Computed values

Crystal	Space group	System	Method	Remark	Result
monoclinic Y₂IrGe (100) surface	P2₁/m	d_slab = 10.7 Å	optB88-vdW	doubtful: it includes the strain energy of another functional's geometry	surface energy 1.28 J/m2
hexagonal Ti₄GaSiC₂	P6̄m2	mercury at the gallium position, 1-in-4 replacement	rMS-RPBEl	doubtful: it includes the strain energy of another functional's geometry	substitution energy 0.73 eV
TaSe2	P-6m2	sheet, 2 layers	r2SCAN+D3(BJ)	-	mean distance to the nearest neighbour 2.592 Å; height between the outermost atoms 9.723 Å; mean spacing of the layers 6.400 Å
trigonal In₄NP₃ (112̄0) surface	P3m1	d_slab = 8.0 Å	r²SCAN	-	calculated smallest direct gap 1.174 eV
hexagonal ScCr₆Ge₆ (101̄1) surface	P6/mmm	d_slab = 3.8 Å	r²SCAN	doubtful: the cells may be in different spin or electronic states, so their differences needn't come from the stated change	mean distance to the nearest neighbour 2.325 Å; distance between the film's outermost nuclei 4.642 Å; shortest distance between two atoms 2.120 Å
akimotoite (MgSiO3)	R-3	Pt substituting for Mg, 1 in 8	rev-vdW-DF2	-	calculated gap between filled and empty levels 0.960 eV
Fe4Ir	I4/m	(110) surface, 9.1 Å film	PET-OMat-S (machine-learned potential)	-	surface energy 2.55 J/m2
monoclinic KMgSbBr₂Cl₄	C2	-	r²SCAN	-	bulk modulus 17 GPa
trigonal CoNiCu₂ (112̄0) surface	P3m1	d_slab = 6.2 Å	PBEsol	-	work function 4.55 eV
monoclinic Au₂Ag₈In (100) surface	C2/m	d_slab = 14.2 Å	r²SCAN	-	surface energy 1.11 J/m2
ScGa3Al2N6	P-4m2	Zn substituting for Ga (site 1 of 2), 1 in 12	r²SCAN	-	lattice constant a 3.191 Å; lattice constant c 13.61 Å; mean distance from the doped site to its 4 nearest neighbours 2.024 Å; change in volume per atom 0.214 %
B20 NiSi (001) surface	P2₁3	d_slab = 8.9 Å	optPBE-vdW	-	surface energy 0.89 J/m2